{"formula": "NaTaO₃ in its ilmenite form", "case": "relaxed to zero stress, R3̄ symmetry", "xc": "r2SCAN+rVV10", "remark": "not checked against measurements; the ilmenite-type cell's phonons weren't tested", "average Na bond length [Å]": 2.377, "effective coordination number (ECoN) of Na": 5.9, "average Ta bond length [Å]": 1.978, "effective coordination number (ECoN) of Ta": 5.6}